Computed values

amorphous InGaZnO₄ cooled from the melt at 270 K/ps, O atom (bonded to 1 In, 1 Ga and 2 Zn at 1.84 to 2.17 Å), defect-free, quenched sample 2 by HSE06 on r2SCAN geometries (remark: such values missed their lab check; a learned potential made the glass) => oxygen-17 quadrupolar coupling C_Q -2.44 MHz